crystal; space group; case; theory; result
BaMnAsBi; I4/mmm; -; PET-OMat-S (machine-learned potential); formation energy from the elements -0.5 eV/atom
CoPtNi2Si4; Pm; -; BLYP; mean atomic volume 14 Å³ per atom
V₂LuYO₈; I4̄m2; +1% biaxial strain parallel to (001); GGA-PBE; mean atomic volume 13 Å³ per atom
Sn₈CuAu; C222; +1% biaxial strain parallel to (001); rSCAN; computed band gap 0.0 eV
cubic strontium difluoride; -; -; GW (G0W0@PBEsol); computed minimum direct band gap 10.37 eV
ordered HgS₀.₅Se₀.₅; P4̄m2; +1% biaxial strain parallel to (001); Stillinger-Weber (force field); mean atomic volume 27 Å³ per atom
AlCo₂Mo; Fm3̄m; uniaxial [001] strain of +1.5%; GGA-PBE; magnetization M 0.7 Bohr magnetons per atom
ordered Mg₀.₅Zn₀.₅O; P3m1; uniaxial [0001] strain of -3%; GGA-PBEsol; mean atomic volume 12 Å³ per atom